With DFT-PBEsol, we obtain for Ta2Mo4B3C [Amm2] a computed band gap of 0.0 eV.

With DFT-r2SCAN, we obtain for a RbSrCl2Br(100) slab [P4/mbm] (7.6 Å film) a computed band gap of 5.3 eV.